Calculated properties

VPtS4 [P2/m, monoclinic]; LAK; DOS within ~0.2 eV of EF 0.396 states/eV per atom; spin polarization near EF 66.55 %; maximum local spin moment 1.302 Bohr magnetons
PtPdSn8 [C222, orthorhombic], uniaxially strained by +1% along [100]; PBEsol; unit cell dimension a 6.482 angstrom; cell parameter along the b axis 11.34 angstrom; cell length c 6.384 angstrom; density 8.851 g/cm3; average nearest-neighbor distance 2.780 angstrom; shortest Sn nearest-neighbour distance 2.779 angstrom
MgAgAs-type LuAuSn, 3 GPa; PBE; unit cell dimension a 6.586 angstrom; density 11.41 g/cm3; average nearest-neighbor distance 2.852 angstrom; shortest Au nearest-neighbour distance 2.852 angstrom; distance from Au to its farthest first-shell neighbor 2.852 angstrom; change in cell volume -3.212 % [experimental value: LuAuSn (MgAgAs type, F-43m) at ambient pressure: a = 6.565 Å]
η-AuSn4 [Ccce, orthorhombic], +1.5% (010) biaxial strain, out-of-plane dimension fixed; SCAN; DOS within ~0.2 eV of EF 0.433 states/eV per atom; energy relative to the unstrained structure 5.345 meV per atom; avg. in-plane stress (+ = tension) 1.824 GPa